DFT results

tetragonal MnCu₅Sb (manganese copper antimonide) [#123] by MGGAC -> mean density of states in a window of roughly ±0.2 eV centred on EF 0.380 states/eV per atom, spin polarization near the Fermi level -14.51 %, largest local spin magnetic moment μ_spin 4.002 Bohr magnetons
RuNiPtGa [F-43m], on the lattice of RuNiPtAl by r²SCAN -> mean density of states in a window of roughly ±0.2 eV centred on EF 0.663 states/eV per atom, mean Fermi velocity ⟨vF⟩ 3.327 10⁵ m/s, spin polarization near the Fermi level -31.42 %, largest local spin magnetic moment μ_spin 1.292 Bohr magnetons
GeSe [P63/mmc], +2.4% biaxial strain in the (10-10) plane, other dimensions held by GGA-PBEsol -> mean density of states in a window of roughly ±0.2 eV centred on EF 0.232 states/eV per atom, mean Fermi velocity ⟨vF⟩ 4.730 10⁵ m/s, energy difference ΔE with respect to the unstrained lattice 10.49 meV atom⁻¹, average of the two in-plane principal stresses (tension taken as positive) 3.339 GPa
Hf4ZrFe5 [P4/mmm] by HSE -> mean density of states in a window of roughly ±0.2 eV centred on EF 0.120 states/eV per atom
tetragonal ordered Mg₀.₅Zn₀.₅Ag [#123] by LDA -> mean density of states in a window of roughly ±0.2 eV centred on EF 0.246 states/eV per atom
tetragonal Sc₄BP₂ [#139] by HSE -> mean density of states in a window of roughly ±0.2 eV centred on EF 0.443 states/eV per atom
tetragonal Sr₂FeMoO₆ (strontium iron molybdenum oxide) [#123] by TPSS (remark: doubtful) -> mean density of states in a window of roughly ±0.2 eV centred on EF 0.251 states/eV per atom, spin polarization near the Fermi level -55.86 %, largest local spin magnetic moment μ_spin 3.516 Bohr magnetons
D022 Mn3Ga [I4/mmm] by TASK (remark: not the ground state) -> mean density of states in a window of roughly ±0.2 eV centred on EF 0.546 states/eV per atom, mean Fermi velocity ⟨vF⟩ 3.976 10⁵ m/s, spin polarization near the Fermi level -48.39 %, largest local spin magnetic moment μ_spin 3.426 Bohr magnetons [measured: ordered moment 3.29 μB (D0_22, for Mn, 2b site, total magnitude, tilted 21 deg from c-axis, neutron diffraction)]
Nb5Ir [Cmmm], at 8 GPa by MS-B86bl -> mean density of states in a window of roughly ±0.2 eV centred on EF 0.558 states/eV per atom
monoclinic BiHf₅N₄ (bismuth hafnium nitride) [#12], keeping the ScHf₅N₄ lattice by GGA-PBEsol -> mean density of states in a window of roughly ±0.2 eV centred on EF 0.425 states/eV per atom
monoclinic Ta₂Mo₄C₃ (tantalum molybdenum carbide) [#12], C2/m ordering, 44% unlike pairs by GGA-PBEsol -> mean density of states in a window of roughly ±0.2 eV centred on EF 0.435 states/eV per atom, total energy minus that of the C2/m configuration in which 50% of pairs are unlike 16.01 meV atom⁻¹
Mo₂GaC MAX phase [#194], [1-100]–[11-20] shear strain: +4.5% by GGA-PBEsol -> mean density of states in a window of roughly ±0.2 eV centred on EF 0.577 states/eV per atom, energy difference ΔE with respect to the unstrained lattice 8.945 meV atom⁻¹, stress in shear 4.831 GPa
tetragonal intermetallic Ag₄In₃ [#139], external pressure of 10 GPa by LDA (remark: doubtful) -> mean density of states in a window of roughly ±0.2 eV centred on EF 0.252 states/eV per atom
Cr2Rh3 [I4/mmm] by r²SCAN -> mean density of states in a window of roughly ±0.2 eV centred on EF 0.919 states/eV per atom
rhombohedral ordered Sn₁.₅Ge₁.₅Pb [#160] by optB88-vdW -> mean density of states in a window of roughly ±0.2 eV centred on EF 0.134 states/eV per atom
cubic Ba₂ScAuS₆ (barium scandium gold sulfide) [#225] by r²SCAN -> mean density of states in a window of roughly ±0.2 eV centred on EF 0.547 states/eV per atom